1. Ca2Zn3Se5 [No. 160]: MACE-MPA-0 (machine-learned potential) volume 28.2 Å^3/atom